Computed values

Crystal	Case	Method	Remark	Mean absolute ¹¹⁵In NQCC (C_Q) for the 13 sites with 4 O in the first coordination shell [MHz]	Mean absolute ¹¹⁵In NQCC (C_Q) for the 8 sites with 5 O in the first coordination shell [MHz]
amorphous In-Ga oxide (In:Ga = 1:1)	metal with a share of the trapped electrons at an O vacancy holding one H (charge -1; with two electrons trapped on metals)	LAK on r2SCAN geometries	such values missed their lab check, which had only other elements; a learned potential made the glass; some sites may ionize in a larger cell; some sites aren't minima in HSE06; some sites include a lasting rearrangement of the glass; most sites are probably less stable than at charge +1	302	246